Calculated properties

compound & space group & system & functional & remark & result \\
\hline
Mg2Sc2Ir4B(101) slab & I4/mmm & thickness t = 14.0 Å & GAM & - & density of states within about 0.2 eV of the Fermi level 0.287 states/eV per atom \\
Ba2AuCu(11-20) slab & R3m & thickness t = 4.5 Å & DFT (LDA) & - & density of states within about 0.2 eV of the Fermi level 0.378 states/eV per atom \\
Mg4Pt2Ga3 & C2/m & (110) surface, 8.1 Å film & r²SCAN+D3(BJ)-ATM & - & density of states within about 0.2 eV of the Fermi level 0.453 states/eV per atom \\
Mn3Ga4 & R-3m & (0001) surface, 19.5 Å film & DFT (r2SCAN) & - & density of states within about 0.2 eV of the Fermi level 0.386 states/eV per atom; spin polarisation near the Fermi level -17.78 %; largest spin moment on one atom 3.302 μB \\
Fe2Ge & - & (10-10) thin film, thickness of about 11 Å, with substitution of the outermost Fe by Co & hybrid DFT (HSE06) & - & density of states within about 0.2 eV of the Fermi level 0.248 states/eV per atom; spin polarisation near the Fermi level -8.26 %; largest spin moment on one atom 3.135 μB \\
ordered YPt2In0.5Ga0.5(10-10) slab & P-3m1 & thickness t = 7.7 Å & v2-sregTM & doubtful & density of states within about 0.2 eV of the Fermi level 0.466 states/eV per atom \\
MnFe4(001) slab & I4/mmm & thickness t = 14.0 Å & DFT-PBEsol & - & density of states within about 0.2 eV of the Fermi level 1.304 states/eV per atom; spin polarisation near the Fermi level 14.26 %; largest spin moment on one atom 2.862 μB \\
HfNi6Si6(10-11) slab & P6/mmm & thickness t = 3.7 Å & SOGGA & - & density of states within about 0.2 eV of the Fermi level 0.840 states/eV per atom \\
Tc2P3(100) slab & C2/m & thickness t = 15.3 Å & r²SCAN+SOC & - & density of states within about 0.2 eV of the Fermi level 0.397 states/eV per atom \\
Ca4Mg(110) slab & I4/m & thickness t = 13.6 Å & DFT (LDA) & - & density of states within about 0.2 eV of the Fermi level 1.409 states/eV per atom \\
Ag7In3(100) slab & C2/m & thickness t = 21.9 Å & DFT (r2SCAN) & - & density of states within about 0.2 eV of the Fermi level 0.296 states/eV per atom \\
ScPt2Zn & I-4m2 & (100) surface, 7.6 Å film & DFT-PBEsol & - & density of states within about 0.2 eV of the Fermi level 0.553 states/eV per atom \\